{"compound": "dissociative ionization of gaseous TiFCl2 into TiFCl + Cl⁺ + 2 e⁻ by electron impact", "method": "PBE0-D3(BJ)//ωB97X-D3(BJ)", "remark": "not checked against measurements", "thermochemical threshold energy at 0 K [eV]": 17.62}
{"compound": "graphitic-like hexagonal AlN (planarity enforced) with all-Sc cation columns along c making up 16.7% of the cation sites", "system": "no external stress, supercell composition Al40Sc8N48", "method": "r²SCAN+rVV10", "remark": "not checked against measurements", "energy relative to the wurtzite phase [meV per formula unit]": 165.7}
{"compound": "Ti-doped ZnO (P63mc, 6.25% of Zn sites substituted, 2.6×10²¹ cm⁻³)", "system": "periodic neutral impurities, r2SCAN lattice of the undoped host, spin-orbit coupling neglected", "method": "r2SCAN", "remark": "not checked against measurements", "magnetic moment per dopant [μB]": 0.92, "magnetic moment on Ti [μB]": 0.81, "magnetic moment on Ti's neighbors [μB]": -0.03}
{"compound": "α-Al2O3 (0001) (hydroxylated, bridging OH: 15.3 nm⁻²)", "system": "P atom (in Cl2P; bonded to 2 Cl, and to O of the surface) of reacted PCl3 (split into Cl2P (on O) and HCl (with H from the slab, with no bond to the surface)), areal coverage of 0.73 per square nanometer", "method": "r²SCAN on r²SCAN+rVV10 geometries", "remark": "other products may be lower", "Bader charge of P (ground state) [e]": 1.78, "Bader charge of P (with the core hole, counting its charge) [e]": 1.49, "adsorbate's gain of Bader electrons with the core hole (which overstates the charge transfer)": 0.46}
{"compound": "clean Si(001)-2×1, strained by +3.0% in its plane", "system": "reaction Sn (second layer) + Si (top layer) → Sn (top layer) + Si (second layer) (direct exchange between the top two layers; the two bonded atoms swap places directly, with no adatom or vacancy to help), 2.51 nm² cell", "method": "HSE06-D3(BJ)//r²SCAN+rVV10", "remark": "not checked against measurements", "activation barrier [eV]": 1.48, "reverse barrier [eV]": 1.86}
{"compound": "bare Ru(0001)", "system": "band of the twist of NH2 bonded to two Ru (one mode per cell) at the reacting site after the step NH3 → NH2* + H* (NH3 dissociates at a bond to H), 1.0 nm² cell", "method": "PBEsol", "remark": "such values missed their lab check in r2SCAN+rVV10; the product may have lower forms", "harmonic wavenumber [cm-1]": 614}
{"compound": "a-Si3N4 with 4.3 NH2/nm² and 4.3 NH/nm²", "system": "reaction N-H* + Hf(MeCp)2Me(OMe) → N-Hf(MeCp)2(OMe)* + CH4 (Hf(MeCp)2Me(OMe) = methoxo(methyl)bis(methylcyclopentadienyl)hafnium) at a full inhibitor layer of acetylacetone (enol) (bound by Hacac + NH2* → C5H7O2* + NH3; 3.4 per nm²), less one molecule per cell,, 1.16 nm² slab cell, gas phase at 10 Pa", "method": "transition-state theory on r²SCAN+rVV10", "remark": "not checked against measurements; an unconfirmed saddle; its edge-sharing tetrahedra may be unusually reactive; one patch of a glass that a learned potential made; the slab has a lower form; with estimated vibrations", "Arrhenius activation energy of the reaction from the adsorbed state (250 °C) [eV]": 2.21, "log10 of the prefactor of the reaction from the adsorbed state in s⁻¹ (250 °C)": 10.2, "log10 of the rate constant of the reaction from the adsorbed state in s⁻¹ (250 °C)": -11.1, "log10 of the reverse rate constant in s⁻¹ (250 °C)": 2.1, "log10 of the reaction probability per collision (250 °C)": -22.1}
{"compound": "pseudomorphic W on Ir(100)", "system": "3 monolayers", "method": "r²SCAN+rVV10", "work function [eV]": 4.95, "shortest distance from the first layer to substrate Ir [Å]": 2.70, "Bader charge per atom of the first layer [e]": 0.50, "magnitude of the top layer's Hirshfeld spin moment per atom [μB]": 0.00, "top layer's d-band centre relative to the Fermi level [eV]": -0.09}
{"compound": "MoSi2", "space_group": "I4/mmm", "system": "Mn on Mo's site", "method": "r2SCAN", "remark": "not checked against measurements; it's magnetic in only some functionals", "formation energy relative to that of Mn's most stable site (extreme Mo-rich limit, where a native defect costs no energy) [eV]": 3.60, "formation energy relative to that of Mn's most stable site (extreme Si-rich limit, where a native defect costs no energy) [eV]": 0.00, "formation energy relative to that of Mn's most stable site (chemical potentials midway between their two extremes) [eV]": 0.00}
{"compound": "WSi2", "space_group": "I4/mmm", "system": "free-standing 1.82 nm thick (110) film, 8 atomic layers, 300 K, current along [1-1-1]", "method": "PBEsol + non-self-consistent spin-orbit coupling on rescaled r²SCAN geometries", "remark": "not checked against measurements", "ballistic conductance per width (Fermi level shifted by -0.2 eV) [G₀/nm]": 9.35, "ballistic conductance per width (Fermi level shifted by -0.1 eV) [G₀/nm]": 7.80, "ballistic conductance per width (Fermi level shifted by +0.1 eV) [G₀/nm]": 7.07, "ballistic conductance per width (Fermi level shifted by +0.2 eV) [G₀/nm]": 6.53}
{"compound": "slab model of the orthorhombic Pbcn HfO2 (101) surface (free-standing, 3 cation layers)", "system": "indexed with a = 4.9 Å, b = 5.7 Å, c = 5.2 Å, no adsorbates", "method": "r²SCAN+rVV10", "remark": "not checked against measurements; the film left that phase as it relaxed, and what it became depends on the search", "mean bond length of O bound to 2 cations (at the surface) [Å]": 2.00, "mean Bader charge of O bound to 2 cations (at the surface) [e]": -1.27, "mean bond length of O bound to 3 cations (at the surface) [Å]": 2.12, "mean Bader charge of O bound to 3 cations (at the surface) [e]": -1.31}
{"compound": "C2H5 overlayer on the Al-terminated (110) face of γ-TiAl", "system": "periodic surface cell of 1.37 square nanometres", "method": "RPBE//rev-vdW-DF2", "remark": "not checked against measurements; the surface itself rearranges", "mean formation energy per adsorbate (2.2 per nm², against CH4(g) and H2(g)) [eV]": 1.84, "mean formation energy per adsorbate (2.9 per nm², against CH4(g) and H2(g)) [eV]": 1.79, "mean formation energy per adsorbate (3.7 per nm², against CH4(g) and H2(g)) [eV]": 1.78, "mean formation energy per adsorbate (4.4 per nm², against CH4(g) and H2(g)) [eV]": 1.80, "mean formation energy per adsorbate (5.1 per nm², against CH4(g) and H2(g)) [eV]": 1.86, "mean formation energy per adsorbate (5.8 per nm², against CH4(g) and H2(g)) [eV]": 1.95}
{"compound": "wurtzite AlN co-doped with Mg (25% of cation sites) and Hf (25% of cation sites)", "system": "no applied stress, one SQS realization with cell contents Al24Mg12Hf12N48", "method": "LDA", "static permittivity perpendicular to c (at fixed strain)": 9.78, "static permittivity along c (at fixed strain)": 16.26}
{"compound": "the reaction SiH3N(C(CH3)(NCH3))(CH3)* → Me-amd* + SiH3* on Cu(111)", "system": "Me-amd: N,N'-dimethylacetamidinate", "method": "harmonic transition-state theory on RPBE//rev-vdW-DF2", "remark": "it probably has a faster way to split", "log10 of the backward rate constant in s⁻¹ (300 °C, per site at unit coverages)": 3.6, "log10 of the reaction probability per collision from the gas (300 °C)": -18.3}
{"compound": "hydrogen interstitial (H_i) in a-In-Ga-Zn-O with In:Ga:Zn = 10:1:1", "system": "simulation cell of 177 atoms, sample ID 1", "method": "HISS + transition-state theory with r²SCAN prefactors", "remark": "a learned potential made the glass; the activation energy is too high, to judge by measurements; the highest saddle's energy is only estimated", "activation energy of the defect's diffusivity (charge +1, 100 to 400 °C) [eV]": 1.76, "log10 of the diffusivity's Arrhenius prefactor in cm²/s (charge +1, 100 to 400 °C)": -0.9}
{"compound": "amorphous InGaZnO4 (cooled at 270 K/ps)", "system": "24 In atoms, defect-free, quenched sample 6", "method": "r²SCAN with semicore states", "remark": "such values missed their lab check, which had only other elements; a learned potential made the glass", "mean size of the quadrupole coupling C_Q of ¹¹⁵In (over all) [MHz]": 247, "mean size of the quadrupole coupling C_Q of ¹¹⁵In (over the 10 bonded to 5 O) [MHz]": 282, "mean size of the quadrupole coupling C_Q of ¹¹⁵In (over the 13 bonded to 6 O) [MHz]": 220}
{"compound": "orthorhombic SrHg2", "space_group": "Imma, no. 74", "system": "relaxed using the r2SCAN functional, a the shortest axis and c the longest", "method": "LAK + Boltzmann transport with a constant relaxation time", "remark": "the same calculation in r2SCAN missed its lab check on Hall coefficients for a constant mean free path; a component's sign depends on the scattering that is assumed", "ordinary weak-field Hall coefficient at 295 K (negative if electron-like) (field along a) [×10⁻¹⁰ m³/C]": 2.72, "ordinary weak-field Hall coefficient at 295 K (negative if electron-like) (field along b) [×10⁻¹⁰ m³/C]": 16.4, "ordinary weak-field Hall coefficient at 295 K (negative if electron-like) (field along c) [×10⁻¹⁰ m³/C]": 1.52, "ordinary weak-field Hall coefficient at 295 K (negative if electron-like) (averaged over directions) [×10⁻¹⁰ m³/C]": 6.86}
{"compound": "the gas-phase abstraction Ru(cymene)(chd) + H → Ru(cyclo[C(CH(CH3)2)CHCHC(CH2)CHCH])(chd) + H2", "system": "chd: 1,3-cyclohexadiene, cymene: p-cymene", "method": "transition-state theory with Eckart tunneling on ωB97M-V//ωB97X-D3(BJ)", "remark": "not checked against measurements", "log10 of the rate constant in cm³ molecule⁻¹ s⁻¹ (100 °C, high-pressure limit)": -14.6, "log10 of the rate constant in cm³ molecule⁻¹ s⁻¹ (200 °C, high-pressure limit)": -13.9, "log10 of the rate constant in cm³ molecule⁻¹ s⁻¹ (300 °C, high-pressure limit)": -13.4, "log10 of the rate constant in cm³ molecule⁻¹ s⁻¹ (400 °C, high-pressure limit)": -13.0}
{"compound": "layer of (100)-oriented o-Hf0.5Zr0.5O2 with an amorphous Al2O3 underlayer", "system": "Hf atom (bonded to 7 O at 2.02 to 2.28 Å; 6.4 Å into the orthorhombic Hf0.5Zr0.5O2 from the interface) in a stack", "method": "r²SCAN ΔSCF on HSE06 geometries", "remark": "atoms' shifts narrowly missed their lab check; one small model of the interface; the alloy is an ordered stand-in; the frozen core made Hf's shifts 21% too large in test molecules", "core-level Hf 4f binding-energy shift (relative to the mean line inside the orthorhombic Hf0.5Zr0.5O2) [eV]": -0.06}
{"compound": "wurtzite Al0.75Sc0.25N co-doped with Zn (4.17% of cation sites) and Zr (4.17% of cation sites)", "system": "no applied stress, one SQS realization with cell contents Al32Sc12Zr2Zn2N48", "method": "LDA", "remark": "the same calculation in r2SCAN+rVV10 missed its lab check", "electromechanical coupling kt² [%]": 22.0}
{"compound": "non-crystalline In-Zn oxide of metal composition In:Zn = 1:2", "system": "O atom (neighbours In at 2.06 Å (which has 5 O), In at 2.08 Å (4 O), In at 2.09 Å (5 O)), sample 2, generated by quenching, no defect introduced", "method": "r2SCAN", "remark": "not checked against measurements; a learned potential made the glass", "initial-state O 1s binding-energy shift (relative to its element's mean in the defect-free film) [eV]": 0.17}
{"compound": "non-crystalline In-Ga oxide of metal composition In:Ga = 1:1", "system": "O atom (bonded to 1 In and 2 Ga; 3.67 Å from the defect) at an O vacancy (charge +2; the missing O was bonded to 2 In and 1 Ga; nearest metals In at 2.1 Å, Ga at 2.5 Å, In at 2.6 Å, In at 3.2 Å and In at 3.3 Å)", "method": "r2SCAN", "remark": "such values missed their lab check; a learned potential made the glass; includes a lasting rearrangement of the glass", "quadrupole coupling C_Q of ¹⁷O [MHz]": 6.81, "field-gradient asymmetry η": 0.12}
{"compound": "amorphous multicomponent oxide with In, Ga and Zn cations in a mole ratio of 1:1:2", "system": "O atom (bonded to 4 Zn; 3.27 Å from the defect) at an O vacancy holding one H (charge +1; as H on metal; the missing O was bonded to 1 In, 1 Ga and 2 Zn; nearest metals Zn at 2.0 Å, Zn at 2.0 Å, In at 2.2 Å, Ga at 2.5 Å and Zn at 3.4 Å)", "method": "LAK on r²SCAN geometries", "remark": "such values missed their lab check; a learned potential made the glass", "quadrupole coupling C_Q of ¹⁷O [MHz]": -0.77}
{"compound": "aqueous germanium–germanium bond oxidation in the Ge(GeH3)F2–GeH3 cluster model of Ge with peracetic acid as the oxidant", "system": "extra explicit H2O: 3, etchant: 1 mol/L, reaction type: multistep oxidation", "method": "ωB97M-V/SMD//B3LYP-D4", "remark": "this method missed its lab check; ωB97M-V's barriers for Ge and SiGe are far above those from measured etch rates", "Gibbs energy barrier at 25 °C (largest rise from the reactants or any minimum reached first) [kJ/mol]": 112.6, "log10 of the Eyring rate per bond in s⁻¹ (25 °C, 1 mol/L of etchant)": -6.9, "log10 of the second-order Eyring rate constant per bond in L mol⁻¹ s⁻¹ (25 °C, dilute limit)": -6.9}